Calculated properties

tetragonal Cu1 F8 Li6 (space group I4/mmm); r2SCAN; valence-band hole effective mass within the ab plane 18 m₀; c-axis hole mass mh,c 7.2 m₀
triclinic F6 Ga1 Rb3 (space group P-1); r2SCAN; hole effective mass mh* at 12° to the [101] axis 12 m₀; hole effective mass mh* at 13° to the [11−1] axis 18 m₀; hole effective mass mh* at 14° to the [1−10] axis 32 m₀
orthorhombic Ba1 S3 Sr2 (space group Immm); r²SCAN+rVV10; hole effective mass along the b axis 0.59 m₀; c-axis hole mass mh,c 1.2 m₀; mh* (∥ a) 1.2 m₀
monoclinic F5 Pd1 Zn1 (space group C2/c); r2SCAN; hole effective mass along [101] 0.30 m₀; hole effective mass along the b axis 21 m₀; hole effective mass along [10−1] 27 m₀
triclinic C₁₆H₁₂BrFO₂S (space group P-1); r²SCAN+rVV10; effective hole mass along a direction 2 degrees from the crystallographic b axis 2.9 m₀
RbTlFeBr4 (space group P21); r²SCAN+U+rVV10; hole effective mass along the b axis 4.6 m₀; hole effective mass at 2° from the a axis 4.8 m₀; hole effective mass mh* at 2° from the (001) normal 31 m₀
C4H5ON2I (space group P-1); r²SCAN+rVV10; valence-band hole effective mass at an angle of 22° to c 2.1 m₀; hole effective mass at 24° from the a axis 2.8 m₀; effective hole mass at 33 degrees from the direction perpendicular to the a–c plane 5.8 m₀
Fe2(O2)F5 (space group Imma); r²SCAN+U; c-axis hole mass mh,c 0.17 m₀